With HSE06 on r2SCAN geometries, we obtain for a Ga atom (bonded to 6 O at 1.91 to 2.20 Å) in amorphous Ga2O3 (defect-free, quenched sample 5) (remark: such values missed their lab check; a learned potential made the glass) a gallium-71 quadrupolar coupling C_Q of -17.4 MHz.

Calculations on a Ga atom (bonded to 5 O; 3.20 Å from the defect) at interstitial H (charge -1; as a hydroxyl; nearest metals Ga at 2.4 Å, Ga at 2.6 Å, Zn at 2.7 Å, Ga at 3.0 Å and Ga at 3.2 Å) in a-Ga-Zn-O (cation ratio Ga:Zn = 5:1) with HSE06 on r2SCAN geometries (remark: such values missed their lab check; a learned potential made the glass; metals trap two of the electrons; includes a lasting rearrangement of the glass) yield a gallium-71 quadrupolar coupling C_Q of 6.4 MHz.